r²SCAN with HSE06 band edges + a polaron self-interaction correction predicts that Sc_Zr in ordered Hf₀.₅Zr₀.₅O₂ (Cmmm, #65) (remark: a charge may not be stable; this method missed its lab check on levels) has a zero-phonon line for electron capture in charge state 0 of 4.71 eV, a reorganization energy for electron capture by the q = 0 defect of 1.25 eV, an average phonon energy for electron capture in charge state 0 of 51 meV, a lower bound to the Huang-Rhys S factor for electron capture at a centre in charge state 0 of 24.4, a classical ΔE_b for nonradiative electron capture at charge 0 of 2.40 eV and a free-to-bound emission linewidth at room temperature (electron capture in charge state 0) of 0.68 eV.